When a freestanding HfO2 membrane with (101) faces and 8 cation layers, derived from the tetragonal P42/nmc polymorph (indexed on a 3.6 × 3.6 × 5.2 Å cell, in-plane lattice relaxed, with areas as cut, bare) is calculated with r²SCAN+rVV10 (remark: not checked against measurements; the film left that phase as it relaxed, and what it became depends on the search), the distance between cation planes 1 and 2, counting inward from the surface (average of top and bottom faces) is 3.470 Å, the distance between cation planes 2 and 3, counting inward from the surface (average of top and bottom faces) is 3.487 Å, the distance between cation planes 3 and 4, counting inward from the surface (average of top and bottom faces) is 3.495 Å and the distance between cation planes 4 and 5, counting inward from the surface (average of top and bottom faces) is 3.497 Å.